DFT results

Compound; Symmetry; Case; Method; Remark; Result; observed
LaAg3Si; I4mm; -; BEEF-vdW; -; volume per atom 22.2 A^3/atom; -
MgZn3Se2Te2; P3m1; at 6 GPa; TASK; -; computed bandgap energy 2.44 eV; -
InGaSb2; Pmn21; -; HSE; -; computed Eg^dir 0.322 eV; Ga0.5In0.5Sb (alloy, F-43m): band gap 0.43 eV
AlNb5; Cmmm; at 7.5 GPa; MACE-MPA-0 (machine-learned potential); -; min. optical phonon freq. at Γ (imag. as negative) 104.1 cm-1; -
Mg2Cd3Se3Te2; R3m; -3.6% uniaxial strain along [0001], other dimensions held; B1WC; -; computed Eg^dir 1.316 eV; -
SrMgIn2Al; I-4m2; -; HSE; -; density of states within about 0.2 eV of the Fermi energy 0.222 states/eV per atom; -
BaIr2As2; I4/mmm; -; GGA-PBEsol; -; formation energy from the elements -0.65 eV/atom; -
Pb2HfSnO6; R3; -; MACE-MPA-0 (machine-learned potential); doubtful: it relaxed to a cell whose proportions differ from the given one's by over 8%; volume per atom 19.4 A^3/atom; -
ScMoN3; Ama2; +1.5% biaxial strain in the (100) plane; HSE; -; "a-axis lattice constant 3.540 angstrom; b-axis lattice constant 14.50 angstrom; c-axis length 5.147 angstrom; crystal density 4.599 g cm⁻³; average nearest-neighbor distance 1.892 angstrom; shortest N–X distance (X in the first shell) 1.761 angstrom"; -
Zr3Ag2PdAl3; P-62m; -; HSEsol; -; computed bandgap energy 0.00 eV; -
BaZnOSe; P63mc; on the lattice of BaZnOS; GW (G₀W₀@HSE06); -; computed bandgap energy 4.07 eV; -
V5Si; Cmmm; at 4.5 GPa; r²SCAN; without LO-TO splitting; maximum zone-center phonon frequency (no LO-TO splitting) 412 cm-1; -
BaAgAuF6; C2; +2.25% shear strain between [001] and [010]; vdW-DF3-opt1; -; computed bandgap energy 0.22 eV; -
Hf3Zn2In; P4/mmm; -; MACE-MPA-0 (machine-learned potential); -; min. optical phonon freq. at Γ (imag. as negative) 63.66 cm-1; -
CsKScBiS4; P2/m; -; r2SCAN+D3(BJ); -; formation energy from the elements -1.54 eV/atom; -
Ba2CoGa; R3m; +0.5% uniaxial strain along [11-20]; r²SCAN; -; volume per atom 35.6 A^3/atom; -